Computed values

1. Rb2UTa3O12 in R-3m: hybrid DFT (HSE06) computed smallest direct gap 0.38 eV
2. LiCr₂SbO₆ in R3, rhombohedral: r²SCAN+U basal-plane hole effective mass 11 m0, hole effective mass along [001] 4.5 m0
3. CsKTeO₃ in P-3m1, trigonal: r²SCAN shifted to the HSE06 gap long-wavelength index of refraction 1.74, electronic part of the relative permittivity (εel) 3.03, real refractive index (589 nm) 1.78, optical anisotropy Δn in the long-wavelength limit 0.083, Δn(589 nm) 0.095, Abbe number Vd 30
4. bismuth titanium oxide (Bi₃TiO₇) in C222₁, orthorhombic: DFT (r2SCAN) net spin magnetisation including spin-orbit coupling 0.60 μB per formula unit